{"compound": "orthorhombic Ba8IrPt2Au", "space_group": "No. 65", "method": "DFT-r2SCAN", "CIELAB lightness": 71, "a*": 1, "color parameter b*": 21, "chroma C*": 21}
{"compound": "triclinic IrTeSe2", "space_group": "No. 1", "method": "DFT-r2SCAN", "CIELAB lightness": 73, "a*": -1, "color parameter b*": 1, "chroma C*": 1}
{"compound": "tetragonal Dy2AlGe2", "space_group": "No. 127", "method": "DFT-r2SCAN", "CIELAB lightness": 79, "a*": 1, "color parameter b*": -1, "chroma C*": 1}
{"compound": "LaMgZnIn2", "space_group": "I-4m2", "method": "DFT-r2SCAN", "CIELAB lightness": 79, "a*": -1, "color parameter b*": 0.00, "chroma C*": 1}
{"compound": "hexagonal Zr5Sb3N", "space_group": "No. 193", "method": "DFT-r2SCAN", "CIELAB lightness": 76, "a*": 4, "color parameter b*": 1, "chroma C*": 4}
{"compound": "SrNiSn", "space_group": "C2/m", "method": "DFT-r2SCAN", "CIELAB lightness": 72, "a*": 3, "color parameter b*": 7, "chroma C*": 8}
{"compound": "tetragonal La5P4O", "space_group": "No. 79", "method": "r2SCAN+rVV10", "CIELAB lightness": 61, "a*": 1, "color parameter b*": 2, "chroma C*": 2}
{"compound": "La2MgCoTe", "space_group": "P4/mmm", "method": "r2SCAN+rVV10", "CIELAB lightness": 66, "a*": 3, "color parameter b*": -7, "chroma C*": 8}
{"compound": "cubic Sc3HgO", "space_group": "No. 221", "method": "DFT-r2SCAN", "CIELAB lightness": 82, "a*": -3, "color parameter b*": 8, "chroma C*": 8}
{"compound": "trigonal La2Y", "space_group": "No. 164", "method": "DFT-r2SCAN", "CIELAB lightness": 84, "a*": 0.00, "color parameter b*": -1, "chroma C*": 1}
{"compound": "monoclinic Na2In3Ge", "space_group": "No. 8", "method": "DFT-r2SCAN", "CIELAB lightness": 79, "a*": -2, "color parameter b*": -5, "chroma C*": 5}
{"compound": "rhombohedral Ca3LaRh8", "space_group": "No. 160", "method": "DFT-r2SCAN", "CIELAB lightness": 85, "a*": 3, "color parameter b*": 11, "chroma C*": 11}